We ran r2SCAN meta-GGA on Ga16RhSn7O32 in Cm (remark: the magnetic order is undecided) and found that its largest atomic magnetic moment is 0.61 μ_B, its μ_0M_s is 0.01 T and its lowest energy among non-FM spin configurations, referenced to FM is 0.0 meV per magnetic atom.
We ran G0W0@r²SCAN on AgCd3GaS5 in P1 and found that its theoretical G0W0 band gap is 2.30 eV.
When aluminum antimonate in Cmmm is calculated with evGW0, the theoretical Eg is 5.0 eV.
We ran r2SCAN meta-GGA on the (331) Tl2Ti2O7 surface in Fd-3m (remark: perhaps lowered by a distortion) and found that its specific surface energy is 0.9 J/m^2.
As measured, La (P63/mmc) has a cohesive energy of 431 kJ/mol, or 4.47 eV per atom (atomisation enthalpy). As measured, La (γ, bcc, Im-3m) has a density of 5970 kg/m³ (high-temperature phase, stable above 868 C). We ran r2SCAN meta-GGA on bcc lanthanum (without spin polarization) and found that its calculated density is 6.02 g/cm³, its energy of cohesion is 3.81 eV/atom and its electronic DOS g(EF) is 3.514 per eV per atom.
When the (013) CoIr2 surface in Immm is calculated with r2SCAN meta-GGA, the work function φ is 5.3 eV.
We ran r2SCAN meta-GGA on a neutral Be monovacancy in La2Be2GeO7 in P-42_1m and found that its change in net magnetic moment per vacancy is 0.00 μ_B.
We ran r²SCAN+rVV10 on trivanadium tetrasulfide in P6_3/m (without spin polarization) and found that its calculated density is 4.09 g/cm³, its energy of cohesion is 5.05 eV/atom and its electronic DOS g(EF) is 0.542 per eV per atom.